Q: What does r²SCAN give for a Zn atom (bonded to 4 O; to 5 O without the defect; 3.74 Å from the defect) at an O vacancy holding one H (charge -1; as H on metal; the missing O was bonded to 2 In, 1 Ga and 1 Zn; nearest metals In at 1.6 Å, In at 2.0 Å, Zn at 2.2 Å, Ga at 3.3 Å and Ga at 3.4 Å) in amorphous InGaZnO4 (remark: not checked against measurements; a learned potential made the glass; metals trap two of the electrons, and in HSE06 such forms are almost never as stable as charge +1; without the cell's charged background, about 0.2 eV higher per unit of positive charge; with the core hole its sign may differ)?
A: The initial-state Zn 1s binding-energy shift (relative to its element's mean in the defect-free film) is 0.00 eV and the initial-state Zn 1s binding-energy shift (relative to the same atom without the defect) is -0.02 eV.